- CH3OH adsorbed on Ru(10-15) with an O precoverage of 8.9 nm⁻², 1.35 nm² cell: rev-vdW-DF2 (remark: the search may have missed a lower arrangement of the layer) total net Bader charge summed over the adsorbate atoms 0.14 e, change in surface work function after adsorption -0.57 eV, highest harmonic vibrational frequency of the adsorbate 3366 cm⁻¹
- SiH3(NMe2) adsorbed on Si(111), with one OH on each top Si atom, coverage 0.87 per nm², intact: r2SCAN+rVV10 (remark: an idealized termination) q_ads (Bader, net) 0.07 e, vacuum-level change caused by the adsorbate -0.26 eV
- NH2 on Rh(211) with 2.8 preadsorbed CH2CHCH2 per nm², 1.07 nm² cell: rev-vdW-DF2 total net Bader charge summed over the adsorbate atoms -0.29 e, change in surface work function after adsorption -0.26 eV, highest harmonic vibrational frequency of the adsorbate 3429 cm⁻¹
- SiH3SiH2SiH2 on the Si-terminated (110) surface of Mo3Si precovered with 7.4 Br/nm², 1.35 nm² cell: rev-vdW-DF2 total net Bader charge summed over the adsorbate atoms 0.08 e, change in surface work function after adsorption -0.17 eV, highest harmonic vibrational frequency of the adsorbate 2173 cm⁻¹
- Sc(N(CH3)2)3 adsorbed on Al/Sc-terminated Al3Sc(111) precovered with 10.3 Sc per nm², 2.03 nm² cell: rev-vdW-DF2 total net Bader charge summed over the adsorbate atoms -0.86 e, change in surface work function after adsorption -0.62 eV, highest harmonic vibrational frequency of the adsorbate 2978 cm⁻¹
- Ir(100)-adsorbed Ir(CF3C(O)CC(CF3)O)(CO)2: rev-vdW-DF2 total net Bader charge summed over the adsorbate atoms -0.86 e, adsorbate-induced work function change, one adsorbate per 1.86 nm² 0.15 eV, highest harmonic vibrational frequency of the adsorbate 2034 cm⁻¹
- trisilylamine adsorbed on hydroxylated hexagonal La2O3(0001), with 10.0 OH per nm², coverage 0.83 per nm², intact: r2SCAN+rVV10 (remark: one of several forms of this termination; the surface is metastable, as it has a lower form; a bond of the surface opens) q_ads (Bader, net) 0.03 e, vacuum-level change caused by the adsorbate 1.17 eV
- Al(CH3) adsorbed on the Al/Cu-terminated (101) surface of θ-CuAl2: rev-vdW-DF2 total net Bader charge summed over the adsorbate atoms 0.45 e, adsorbate-induced work function change, one adsorbate per 1.41 nm² -0.07 eV, highest harmonic vibrational frequency of the adsorbate 3019 cm⁻¹
- HCOOH adsorbed on bare Al(111), coverage 0.91 per nm², intact: r2SCAN+rVV10 (remark: some Bader basins are ill defined) q_ads (Bader, net) -1.69 e
- SiH3SiH2SiH2(ads) on Si-terminated t-WSi2(112) (F precoverage = 14.5 nm⁻²), 1.24 nm² cell: rev-vdW-DF2 (remark: the surface itself rearranges; the layer rearranges into a higher form than its reference, and a lower one may exist; the layer has a lower arrangement that the search missed; may include a further rebuilding of the surface) total net Bader charge summed over the adsorbate atoms 0.48 e, change in surface work function after adsorption -0.75 eV, highest harmonic vibrational frequency of the adsorbate 2174 cm⁻¹
- CH4 on the Al-terminated (110) surface of Al3Ta precovered with 17.9 Ta/nm², 1.4 nm² cell: rev-vdW-DF2 total net Bader charge summed over the adsorbate atoms -0.05 e, change in surface work function after adsorption -0.27 eV, highest harmonic vibrational frequency of the adsorbate 3078 cm⁻¹
- adsorbed O2 on fluorinated monoclinic-phase ZrO2(001) with a bridging F density of 7.5 nm⁻², coverage 0.93 per nm², intact: r2SCAN+rVV10 q_ads (Bader, net) 0.01 e, vacuum-level change caused by the adsorbate -0.22 eV, adsorbate magnetic moment, Hirshfeld spin analysis, magnitude 1.95 μB